DFT results

GaAs (gallium arsenide), Sn_Ga-Be_Ga complex, charge state 0, Cs symmetry; HSE06 at r2SCAN's lattice; mean distance from Be to 4 As neighbours (for the defect's Be, 64-site cell, one k-point) 2.283 Å